{"compound": "RbKAuP", "space_group": "Ama2", "system": "Si substituting for P, 1 in 8", "method": "GGA-PBEsol", "M_tot per cell [Bohr magnetons]": 1, "max. atomic spin moment ms [Bohr magnetons]": 0.180}
{"compound": "rhombohedral ScZn3InO6", "space_group": "R3m, no. 160", "system": "neutral v_Zn center (site 3 of 3), periodic cell with 33 atoms", "method": "r²SCAN", "remark": "doubtful", "M_tot per cell [Bohr magnetons]": 2}
{"compound": "triclinic MnSnF6", "space_group": "P-1, no. 2", "system": "Mg_Mn center, 1/4 substitution", "method": "BEEF-vdW", "M_tot per cell [Bohr magnetons]": 5, "max. atomic spin moment ms [Bohr magnetons]": 4.594}
{"compound": "triclinic MgMn2P2O8F2", "space_group": "P-1, no. 2", "system": "neutral v_Mn center (site 2 of 2), periodic cell with 30 atoms", "method": "rMS-RPBEl", "M_tot per cell [Bohr magnetons]": 3, "max. atomic spin moment ms [Bohr magnetons]": 3.635}